First-principles data

O2(ads) → 2 O(ads) on the Rh(111) surface with a preadsorbed Me-amd coverage of 2.5 nm⁻², 1.57 nm² cell, Me-amd: N,N'-dimethylacetamidinate
functional: optB88-vdW//rev-vdW-DF2
remark: not checked against measurements
energy of reaction with all species adsorbed separately: -2.51 eV

CdTe, hydrogen–vacancy complex (H(i)–V(Cd)), charge state -1, C_3v symmetry
functional: HSE06 at r2SCAN's lattice
H–Te bond length at the defect (64-site supercell, single k-point): 1.664 Å

reconstructed bare monoclinic HfO2(001) with O then replaced by 2 Br at 2.8 per nm², recoil ejection of Br from the surface, topmost Br, bonded to 1 surface Hf atom, initial velocity along the outward normal, 1.06 nm² supercell, T = 0 K
functional: RPBE on r2SCAN geometries
remark: not checked against measurements
energy to remove a neutral Br atom to infinity without relaxation: 4.61 eV

ordered ZnSe0.25S0.75 (space group P-43m), interstitial manganese atom, alloy with ordered site occupancies
functional: r2SCAN
Q_Bader(Mn), q = +2: 1.13 e
Q_Bader(Mn), q = +1: 0.89 e
Q_Bader(Mn), q = 0: 0.58 e
Q_Bader(Mn), q = -1: 0.81 e

low quartz (SiO2), nitrogen–aluminum complex (N(O)–Al(Si)), most stable geometry for each charge state
functional: DD-r2SCAN
remark: the supercell may bias an open shell's anisotropy; not checked against measurements
formation energy sensitivity to equibiaxial tensile strain in the (001) plane for the defect with charge 0, ∂E_form/∂ε: -66 meV/%
dE_f/dε for uniaxial stress ∥ [100] (ε > 0 in tension, q = 0, min. over orientations): -54 meV/%
strain sensitivity of the defect formation energy under [100] uniaxial tensile stress, signed maximum over orientations (q = 0): 4 meV/%

Pt (space group Fm-3m), A step (close-packed, with a square microfacet) on the (111) surface, unreconstructed, one layer high, from the vicinal (223) surface with terraces 11.2 Å wide, for the Pt atom with 7 neighbours within 3.32 Å
functional: PBEsol
outward relaxation perpendicular to the vicinal surface relative to the bulk-terminated position: -0.19 Å
average bond length change relative to bulk: -2.1 %
εd − EF (occupied states only): -2.59 eV

the aqueous oxidation of the Si-Si bond of Si(OH)3-SiH2BH3⁻ (a cluster model of boron-doped silicon) by peracetic acid, 3 further explicit waters, etchant at 1 mol/L, multistep oxidation
functional: ωB97M-V/SMD//B3LYP-D4
remark: this method missed its lab check
electronic part (gas phase) of the Gibbs activation barrier at 25 °C: -32.1 kJ/mol
continuum solvation contribution to the Gibbs energy of activation at 25 °C: 43.5 kJ/mol
zero-point correction to the Gibbs free energy barrier at 25 °C: 14.4 kJ/mol
thermal enthalpy term ΔH‡_therm of the Gibbs energy of activation at 25 °C: -7.5 kJ/mol
-TΔS term in the Gibbs free energy barrier at 25 °C: 71.2 kJ/mol

amorphous gallium zinc oxide with an atomic Ga:Zn ratio of 2:1, Zn atom (bonded to 4 O; 3.79 Å from the defect) at an O vacancy (charge +2; the missing O was bonded to 2 Ga and 1 Zn; nearest metals Ga at 1.9 Å, Ga at 2.0 Å, Zn at 2.0 Å, Zn at 3.2 Å and Ga at 3.3 Å)
functional: LAK on r2SCAN geometries
remark: such values missed their lab check; a learned potential made the glass; includes a lasting rearrangement of the glass
⁶⁷Zn C_Q: -17.7 MHz

exit-channel complex of the protolysis Ni(CH2CHCH2)2(g) + CH3CH2OH(g) → Ni(CH2CHCH2)(CH3CH2O)(g) + CH3CHCH2(g), in the singlet electronic state
functional: PW6B95-D3(BJ)//ωB97X-D3(BJ)
remark: not checked against measurements
enthalpy relative to the separated reactants at 298 K: -9.5 kJ/mol

bixbyite In2O3 (space group Ia-3), Ga on In's site next to interstitial O, charge +1, spin 1/2, on the In site with 6 O at a mean 2.19 Å, about C1 symmetry, nucleus: In with 6 O at 2.13 to 2.24 Å, 4.7 Å from the atom with the most spin
functional: DD-PBE0 on HSE06 geometries
¹¹⁵In nuclear quadrupole coupling constant: -88.6 MHz
Voronoi spin population of the atom: 0.001 electrons

protolytic elimination of HCl from WO2Cl2 + CH3SH to form WO2(CH3S)Cl in the gas phase
functional: transition-state theory with Eckart tunneling on ωB97M-V//ωB97X-D3(BJ)
remark: this method missed its lab check on rates
log10 P_rxn (per collision, T = 100 °C, high-pressure limit): -13.4
log10 P_rxn (per collision, T = 200 °C, high-pressure limit): -11.7
log10 P_rxn (per collision, T = 300 °C, high-pressure limit): -10.6
log10 P_rxn (per collision, T = 400 °C, high-pressure limit): -9.7

Ge, copper substitutional, at the measured lattice, charge -2, spin 1/2, about Cs symmetry, nucleus: Ge with 4 Ge at 2.45 to 2.46 Å, 2.46 Å from the atom with the most spin, mean of 2 alike
functional: r2SCAN on HSE06 geometries
remark: probably depends on the cell's size; sensitive to the k-mesh
Voronoi spin population of the atom: 0.027 electrons

Co_Si at the (114)[1-10] symmetric tilt grain boundary in C11b MoSi2, substitutional at the most compressed Si site, one solute per 0.81 nm²
functional: r2SCAN
remark: not checked against measurements
ΔE_seg from a substitutional site in bulk MoSi2 (negative = attractive): -0.86 eV

[TiF(OH)4]¹⁻/²⁻ couple in aqueous solution
functional: LC-ωPBE-D3(BJ)/SMD//B3LYP-D4 with no outer waters and a literature proton hydration energy
remark: the same calculation in ωB97M-V/SMD missed its lab check; the method's mean absolute error on like measurements is 0.44 V
standard potential E° vs. SHE: -1.47 V

reaction AlH3(N(CH3)3)* → AlH2(N(CH3)3)* + H* on Al/Ir-terminated IrAl(110) precovered with 2.9 PF3 per nm², 1.02 nm² surface supercell
functional: rev-vdW-DF2
remark: this method missed its lab check on clean surfaces' barriers; a bond is so stretched that an adsorbate may be little more than its pieces; it may split as it lands
forward activation barrier from the adsorbed reactant: 0.19 eV

PtAl2 (space group Fm-3m), freestanding 0.63-nm-thick (110)-oriented thin film, conduction along [001] at 300 K, 3 atomic planes thick
functional: PBEsol + non-self-consistent spin-orbit coupling on rescaled r2SCAN geometries
remark: not checked against measurements
ballistic conductance per width G/W at -0.2 eV relative to the Fermi level: 5.05 G₀/nm
ballistic conductance per width G/W at -0.1 eV relative to the Fermi level: 5.46 G₀/nm
ballistic conductance per width G/W at +0.1 eV relative to the Fermi level: 4.96 G₀/nm
ballistic conductance per width G/W at +0.2 eV relative to the Fermi level: 4.39 G₀/nm

formation of NH3 and AlF(OH)2(H2O) from HF and Al(OH)2(NH2)(H2O) in aqueous solution, purely implicit solvation in pure water, undissociated molecules at 1 M
functional: DLPNO-CCSD(T)/CBS//B3LYP-D4 plus ωB97M-V/SMD solvation
remark: checked against only a few measurements; the continuum hydrates HF too weakly
Gibbs free energy of reaction at 25 °C: -31.8 kJ/mol

excess Ir atom in non-crystalline ZrSiO4, defect charge -1, energetically preferred site of each cell, arithmetic mean over cells
functional: r2SCAN
remark: this method missed its lab check; a learned potential made the glass
nearest-neighbor distance of Ir: 2.00 Å

reaction Ti(N(CH3)2)4(g) + SiH4(g) → TiSi(s) + 4 CH3NCH2(g) + 4 H2(g)
functional: r2SCAN+rVV10//rev-vdW-DF2
remark: this method missed its lab check, putting depositions too far uphill
E_elec(products) − E_elec(reactants): 5.45 eV
reaction free energy ΔG(T = 200 °C, pi = 1 bar for each gas): 0.90 eV
reaction free energy ΔG(T = 300 °C, pi = 1 bar for each gas): 0.10 eV
reaction free energy ΔG(T = 400 °C, pi = 1 bar for each gas): -0.70 eV

interstitial H in amorphous In-Ga-Sn-Zn oxide (In:Ga:Sn:Zn = 2:1:1:2), 145-atom sample no. 3, Fermi level at the conduction band minimum, against ½H2
functional: HISS
remark: a learned potential made the glass; not checked against measurements; includes a lasting rearrangement of the glass
formation energy E_f at the most favorable site for OH with two neighboring trapped electrons at charge -1: -0.78 eV

zircon (ZrSiO4), ruthenium substituting for silicon
functional: DD-RSH-CAM
spectral width of the emission at T = 300 K (h⁺ capture, initial q = -1): 0.73 eV

layered hexagonal (held flat) GaN with Mg on 12.5% of the cation sites and Sn on 12.5% of the cation sites, stress-free, one quasi-random Ga36Mg6Sn6N48 cell
functional: r2SCAN
remark: not checked against measurements
energy above the wurtzite phase: 374.8 meV per formula unit

amorphous gallium zinc oxide with an atomic Ga:Zn ratio of 1:5, O atom (bonded to 4 Zn; 3.72 Å from the defect) at an O vacancy (charge 0; the missing O was bonded to 2 Ga and 1 Zn; nearest metals Ga at 1.6 Å, Ga at 1.8 Å, Zn at 2.5 Å, Zn at 3.0 Å and Zn at 3.4 Å)
functional: HSE06 on r2SCAN geometries
remark: such values missed their lab check; a learned potential made the glass
¹⁷O quadrupole coupling constant (C_Q): -1.74 MHz

beta-Ga2O3 (space group C2/m), fluorine–beryllium complex (F(O)–Be(Ga)), charge +1, spin 1/2, on the Ga site with 4 O at a mean 1.84 Å and the O site with 3 Ga at a mean 1.91 Å, about C1 symmetry, nucleus: F with 1 Be at 1.71 Å, part of the defect, 2.63 Å from the atom with the most spin
functional: r2SCAN on HSE06 geometries
Voronoi spin population of the atom: 0.008 electrons

amorphous Ga-Zn oxide (Ga:Zn = 1:2), Zn atom (bonded to 4 O; 2.67 Å from the defect) at an O vacancy holding two H (charge 0; as two H on metals; the missing O was bonded to 1 Ga and 3 Zn; nearest metals Zn at 2.0 Å, Ga at 2.2 Å, Zn at 2.3 Å, Zn at 2.3 Å and Ga at 3.3 Å)
functional: LAK on r2SCAN geometries
remark: such values missed their lab check; a learned potential made the glass
⁶⁷Zn C_Q: -16.2 MHz

zinc-blende Si0.5Ge0.5 (space group F-43m), palladium substituting for silicon, an ordered alloy, charge -1, spin 1/2, about C1 symmetry, nucleus: Si with 4 Ge at 2.39 to 2.41 Å, 3.91 Å from the atom with the most spin
functional: r2SCAN on HSE06 geometries
remark: not the lowest state that a search found; the ground state is unsure; sensitive to the k-mesh
Voronoi spin population of the atom: 0.028 electrons

gaseous Mg(OH)(Me-amd), name: (N,N'-dimethylacetamidinato)(hydroxo)magnesium
functional: ωB97X-D3(BJ)
zero-point vibrational energy: 3.933 eV

hydroxylated α-Al2O3(0001) slab bearing 15.3 bridging OH per square nanometer of surface, band of the C-H stretch of CH bonded to two C and Ru (4 modes per cell) at the reacting site after the step O-H* + Ru(EtCp)2 → O-Ru(EtCp)* + EtCpH, 1.4 nm² supercell
functional: r2SCAN+rVV10
remark: such values missed their lab check in r2SCAN+rVV10; the product may have lower forms
intensity-weighted centroid of the harmonic frequencies: 3185 1/cm
anharmonic wavenumber ν̃_anh (Morse approximation): 3055 1/cm
vibrational wavenumber in the harmonic approximation with hydrogen exchanged for deuterium: 2360 1/cm

bulk InP (F-43m) in which 3.12% of the phosphorus sites are occupied by tin (impurity density 6.1×10²⁰ cm⁻³), periodic dopant array, charge state q = 0, cell fixed to the undoped r2SCAN+rVV10 lattice, no SOC
functional: r2SCAN
remark: not checked against measurements; its carriers are neither clearly free nor bound
doping-induced conduction band edge shift (aligned at the host cores): 0.068 eV
remaining spectral weight at the bottom of the conduction band: 94 %
tin character of the conduction band edge: 0.6 %
conduction band edge spin splitting (minority minus majority): 0.002 eV

freestanding (101)-oriented nonpolar Pbcn ZrO2 thin film with a thickness of 5 cation layers, indices based on a 5.0 × 5.6 × 5.2 Å unit cell, bare surfaces
functional: one-shot HSE06 on r2SCAN+rVV10 orbitals and geometries
remark: not checked against measurements; the Pbcn crystal isn't quite a minimum; it may have no barrier to the lower form; only metastable; the k-mesh can miss a band edge
ionization energy of the surface with the higher vacuum level: 6.95 eV
higher-vacuum-level-side electron affinity: 2.17 eV

GaN, manganese–calcium complex (Mn(Ga)–Ca(Ga)), charge 0, spin 3/2, about Cs symmetry, nucleus: Ga with 4 N at 1.92 to 1.97 Å, 3.23 Å from the atom with the most spin, mean of 2 alike
functional: DD-PBE0 on HSE06 geometries
remark: the sign means little, as η is near 1
⁶⁹Ga quadrupolar coupling constant CQ: 16.4 MHz

bare W(100), one impact of a neutral 8 eV He atom, incident along the normal, on a line that passes 1.87 Å from W at the top and 0.60 Å from W 1.5 Å below the top, slab at 0 K
functional: RPBE molecular dynamics
remark: not checked against measurements; the slab relaxed to another structure in this functional; one trajectory, not a mean
residual broken-bond count in the slab: 0.00